Simulation summary

| formula | system | theory | remark | energy cost of removal at the easiest site found, with any ligands abstracted from the surface [eV] |
|---|---|---|---|---|
| Br-covered ZrN(100) at a coverage of 2.4 Br atoms/nm², starting from the clean surface | removal of one surface atom as ZrBr(g), 0.84 nm² cell | r2SCAN+rVV10 | not checked against measurements; an upper bound | 8.54 |
| H-covered GaN(101̄0) at a coverage of 4.1 H atoms/nm², starting from the clean surface | removal of one surface atom as NH3(g), 0.99 nm² cell | rev-vdW-DF2//r2SCAN+rVV10 | not checked against measurements; an upper bound | 3.31 |
| H/Si₀.₅Ge₀.₅(100)-p(2×2) (buckled dimers) at 13.1 H nm⁻², from the clean surface | removal of one surface atom as GeH4(g), 1.23 nm² cell | RPBE//r2SCAN+rVV10 | not checked against measurements; a rebuilt layer, which a real surface needn't reach; an upper bound; one random arrangement of the alloy | 0.15 |
| pristine monoclinic HfO₂(1̄11) slab after adding 5.3 HBr per nm² as adsorbate | removal of one surface atom as H2O(g), 1.31 nm² cell | r2SCAN+rVV10 | not checked against measurements; a rebuilt layer, which a real surface needn't reach; an upper bound | 1.32 |
| 4H-SiC(000-1), with one H on each top C atom, after adsorbing 4.1 HCl per nm² | removal of one surface atom as SiCl3(g), 0.98 nm² cell | RPBE//r2SCAN+rVV10 | not checked against measurements; a rebuilt layer, which a real surface needn't reach; an upper bound; on the hexagonally stacked one of this polytype's two terraces | 2.29 |
| initially bare Au(100), after adsorbing 17.8 F per nm² | removal of one surface atom as AuF4(g), 1.34 nm² cell | RPBE//r2SCAN+rVV10 | not checked against measurements; a rebuilt layer, which a real surface needn't reach; an upper bound | -0.11 |
| initially bare W(110), after adsorbing 4.7 Br per nm² | removal of one surface atom as W(g), 0.85 nm² cell | rev-vdW-DF2//r2SCAN+rVV10 | not checked against measurements; an upper bound | 9.93 |
| diamond(111), with one H on each top C atom, after replacing 1.1 H per nm² by Cl | removal of one surface atom as CCl(g), 0.88 nm² cell | RPBE//r2SCAN+rVV10 | not checked against measurements; an upper bound | 8.75 |
| H-passivated Ge(111) (one H per top Ge atom) in which 7.2 H/nm² have been swapped for Br | removal of one surface atom as GeBr2(g), 1.25 nm² cell | HSE06//r2SCAN+rVV10 | not checked against measurements; an upper bound | 3.34 |
| initially bare α-Al2O3(1-102), after replacing 4.1 O per nm² by 2 Cl each | removal of one surface atom as AlCl3(g), 1.22 nm² cell | HSE06//r2SCAN+rVV10 | not checked against measurements; a rebuilt layer, which a real surface needn't reach; an upper bound | 2.64 |
| previously adsorbate-free (110) face of rutile-structure GeO₂ loaded with 3.7 HF per square nanometer | removal of one surface atom as GeF4(g), 1.07 nm² cell | RPBE//r2SCAN+rVV10 | not checked against measurements; an upper bound; sensitive to the slab's thickness | 2.96 |
| HBr-covered GaAs(110) (2.2 HBr/nm², initially bare) | removal of one surface atom as GaBr(g), 1.35 nm² cell | rev-vdW-DF2//r2SCAN+rVV10 | not checked against measurements; an upper bound | 2.19 |